Formula & Space group & Case & Theory & Vacuum work function [eV] \\
\hline
BiSn2Ga2 & P4/mbm & (1 0 0) surface, film thickness 12.8 Å & LDA & 4.32 \\